1. free-standing (112) slab of tetragonal (P42/nmc) HfO2 with 8 cation layers, indexed using lattice constants 3.6 × 3.6 × 5.2 Å, O-to-N exchange, 1 × (3 O out, 2 N in) per face per lateral cell of 36 Å²: r2SCAN+rVV10 (remark: not checked against measurements; it may have no barrier to the lower form; only metastable) d_1,2 (cation layers numbered from the surface, mean of both surfaces) 1.403 Å, d_2,3 (cation layers numbered from the surface, mean of both surfaces) 1.960 Å, d_3,4 (cation layers numbered from the surface, mean of both surfaces) 1.786 Å, d_4,5 (cation layers numbered from the surface, mean of both surfaces) 1.835 Å
2. a free-standing (100) film of 8 cation layers cut from tetragonal (P42/nmc) Hf0.5Zr0.5O2, indexed on a 3.6 × 3.6 × 5.2 Å cell, Hf and Zr in alternate planes, with 3 HCl taken up on each face per 37 Å² cell: r2SCAN+rVV10 (remark: not checked against measurements) d_1,2 (cation layers numbered from the surface, mean of both surfaces) 1.587 Å, d_2,3 (cation layers numbered from the surface, mean of both surfaces) 1.915 Å, d_3,4 (cation layers numbered from the surface, mean of both surfaces) 1.753 Å, d_4,5 (cation layers numbered from the surface, mean of both surfaces) 1.814 Å